First-principles data

GeSn$_{2}$N$_{4}$ [P2$_{1}$/m, no. 11], at 5 GPa; PET-OMAD-S (machine-learned potential); atomic volume 14.4 Å3/atom
Hf4Zr3N7 [R-3m], -0.5% uniaxial strain along [0001]; PBEsol; mean lateral strain ε$_{lat}$ 0.148 %
Cr$_{8}$Co$_{3}$MnO$_{16}$ [P$\bar{4}$m2, no. 115]; PBE+U; net spin moment 0.36 μ_B/atom
PtKCsF$_{6}$ [F$\bar{4}$3m, no. 216], +1% uniaxial strain along [111]; PET-MAD-S 1.6 (machine-learned potential); atomic volume 18.5 Å3/atom